First-principles data

Within rev-vdW-DF2, splitting of chemisorbed CH₂NCH into adsorbed CHNCH and a hydrogen adatom on Si-terminated MoSi₂(112) with the tetragonal structure (remark: this method missed its lab check; the surface itself rearranges; the barrier may be too low, as DFT didn't follow the whole path) is found to have an activation barrier relative to the adsorbed reactant of 1.29 eV. Within HSE06 on r2SCAN geometries, an O atom (bonded to 1 In, 1 Ga and 2 Zn at 1.93 to 2.26 Å) in a-InGaZnO₄ cooled at a rate of 3 × 10¹² K/s (defect-free, quenched sample 2) (remark: such values missed their lab check; a learned potential made the glass) is found to have a C_Q(¹⁷O) of 1.79 MHz. Within rev-vdW-DF2, the reaction Ru(Me-amd)* + H* → Ru* + HMe-amd* on Ru(10-11) (HMe-amd: N,N'-dimethylacetamidine, Me-amd: N,N'-dimethylacetamidinate) (remark: this method puts whole depositions too far uphill) is found to have a surface reaction energy ΔE, each adsorbate in its own cell of 0.15 eV. dissociative electron attachment to gas-phase HfF(OH)₃ yielding Hf(OH)₃⁻ + F was studied in r2SCAN-D4//ωB97X-D3(BJ) (remark: not checked against measurements), where its 0 K thermochemical limit for the reaction equals 6.55 eV. an isolated neutral O–Os atom pair (lowest electronic state found, positive if the Os end is positive) was studied in scalar-relativistic r2SCAN, where its dipole moment at a separation of 0.2 Å equals -0.52 D, its dipole moment at a separation of 0.25 Å equals -1.03 D, its dipole moment at a separation of 0.3 Å equals -0.89 D, its dipole moment at a separation of 0.35 Å equals 0.68 D, its dipole moment at a separation of 0.4 Å equals 1.32 D and its dipole moment at a separation of 0.45 Å equals 1.55 D. Within r2SCAN with semicore states, an O atom (bonded to 2 Ga and 1 Zn at 1.80 to 1.96 Å) in amorphous Ga-Zn mixed oxide with a molar Ga-to-Zn ratio of 1:5 (defect-free, quenched sample 1) (remark: such values missed their lab check; a learned potential made the glass) is found to have a C_Q(¹⁷O) of 5.37 MHz. The Ge-C pair (GeSi–CN) in beta-Si₃N₄ in P6₃/m (charge -1, C1 symmetry) was studied in r²SCAN, where its average distance between the defect C atom and 2 neighboring Si atoms equals 1.728 Å and its net μ_spin equals 0 μ_B. the (21-33) twin boundary in zirconium with the hexagonal close-packed structure was studied in r²SCAN (remark: not checked against measurements), where its bulk W_sep on the GB planes equals 3.67 J/m^2. Within CCSD(T)//ωB97X-D3(BJ), the gas-phase ion-pair dissociation e⁻ + InFCl₂ → InFCl⁺ + Cl⁻ + e⁻ (remark: not checked against measurements) is found to have a 0 K thermochemical limit for the reaction of 8.65 eV. Within r2SCAN+rVV10, the etch step (*Si)2(*SiCl)SiCl + H(g) → (*Si)2SiHCl + *SiCl• (H• breaking the Si-Si dimer bond) on Cl-terminated Si(100)-(2×1), one Cl per dimer atom (1.18 nm² cell) (remark: not checked against measurements) is found to have an E_ads of the reactant prior to reaction (more negative = stronger binding) of -0.07 eV and an E(product) − E(separated reactants) of -1.29 eV. scission of surface-bound COH into surface-bound OH and a carbon adatom on Co(0001) was studied in rev-vdW-DF2, where its C–O distance in the transition state, breaking bond equals 2.01 Å, its magnitude of the imaginary frequency at the transition state in the rigid-slab approximation equals 278 1/cm, its net QTAIM charge on the adsorbate in the transition state equals -0.87 e and its zero-point energy correction to the forward activation energy equals -0.05 eV. An In atom (bonded to 5 O; 3.40 Å from the defect) at an O vacancy holding two H (charge 0; as two H on metals; the missing O was bonded to 1 Ga and 3 Zn; nearest metals Zn at 1.7 Å, Zn at 1.9 Å, Zn at 1.9 Å, Ga at 2.4 Å and In at 3.5 Å) in amorphous mixed oxide of indium, gallium and zinc in the atomic proportions 1:2:1 was studied in r²SCAN (remark: such values missed their lab check, which had only other elements; a learned potential made the glass; includes a lasting rearrangement of the glass), where its QCC C_Q for In-115 equals 102 MHz and its electric field gradient asymmetry parameter equals 0.83. Within r2SCAN+rVV10, the etch step (*O)2SiF2 + H2O(g) + H2O(g) → (*O)SiF2(OH) + *OH + H2O(g) (H2O breaking the Si-O back bond, with a second H2O as the proton's relay; once the site has reacted with 1 HF) on α-cristobalite SiO₂(101) surface with 4.9 single silanols/nm² (1.63 nm² cell) (remark: the saddle covers only a later part of the step; the saddle covers only part of the step; charges from the smooth valence density) is found to have a Bader charge on the reacting Si in the TS of 3.27 e. the gas-phase dissociation IrOBr⁺ → IrBr⁺ + O was studied in ωB97M-V//ωB97X-D3(BJ) (remark: not checked against measurements; unsure, as CCSD(T) disagrees), where its 0 K dissociation energy equals 3.89 eV. the reaction Al(CH3)2* → Al(CH3)* + CH3* on Al-terminated RuAl(100) was studied in harmonic transition-state theory on RPBE//rev-vdW-DF2, where its log10 of the forward rate constant in s⁻¹ at 200 °C equals 5.5, its log10 of the forward rate constant in s⁻¹ at 300 °C equals 6.7, its log10 of the forward rate constant in s⁻¹ at 400 °C equals 7.6 and its log₁₀(k_−1/s⁻¹), reverse step, per site with θ = 1 for each reacting adsorbate, T = 300 °C equals 8.5. Within r²SCAN, an O vacancy with added 2 F near the interface of amorphous Al2O3 on amorphous InGaZn4O7 (0.1 Å into the amorphous Al2O3 from interface 1) (remark: one site in one model; a nearby site is lower; a lower state of another sort isn't counted; a lower structure may be missing; not checked against measurements) is found to have a reaction energy of passivation with F₂ as the atomic reservoir, EF at midgap of amorphous InGaZn₄O₇ (negative if exothermic) of -7.32 eV and a reaction energy of defect + 2 HF → passivated defect + H₂ (negative if exothermic), Fermi level at mid-gap of amorphous InGaZn₄O₇ of -1.69 eV.